Q: What does HISS give for ordered ZnGa0.5Al0.5 (space group C2/m) (at 8 GPa)?
A: The wavenumber of the lowest-lying optical phonon at the Brillouin zone centre (negative if imaginary) is 89.66 1/cm.

Q: What does r²SCAN give for silver aluminum selenide (space group P4_2/m)?
A: The wavenumber of the lowest-lying optical phonon at the Brillouin zone centre (negative if imaginary) is 32.81 1/cm.

Q: What does rVV10 give for Sb2SnSe5 (space group P1) (-2.4% biaxial strain in the (001) plane, other dimensions held)?
A: The wavenumber of the lowest-lying optical phonon at the Brillouin zone centre (negative if imaginary) is 34.68 1/cm.

Task: estimate the GGA-PBEsol result for L10 NiFe (space group P4/mmm) (+1.2% shear strain between [001] and [100]).
Answer: wavenumber of the lowest-lying optical phonon at the Brillouin zone centre (negative if imaginary) 211.9 1/cm

Task: estimate the GGA-PBEsol result for CaIrGaMg (space group R3m).
Answer: wavenumber of the lowest-lying optical phonon at the Brillouin zone centre (negative if imaginary) 98.90 1/cm

Task: estimate the r²SCAN result for HfO2 (space group Pbca).
Answer: wavenumber of the lowest-lying optical phonon at the Brillouin zone centre (negative if imaginary) 79.46 1/cm, mean electronic dielectric constant ε∞ 4.160 and orientationally averaged refractive index in the long-wavelength limit 2.039
Experiment gives HfO2 (phase not stated) an electronic permittivity of 4 (refractive index squared) and a refractive index of 1.95 (infrared).

Q: What does GGA-PBEsol give for SrCu2SiTe4 (space group I222) (remark: doubtful: it relaxed to a cell whose proportions differ from the given one's by over 8%)?
A: The wavenumber of the lowest-lying optical phonon at the Brillouin zone centre (negative if imaginary) is -57.12 1/cm.

Q: What does SOGGA give for barium metatantalate (space group P4/mmm)?
A: The wavenumber of the lowest-lying optical phonon at the Brillouin zone centre (negative if imaginary) is 68.41 1/cm.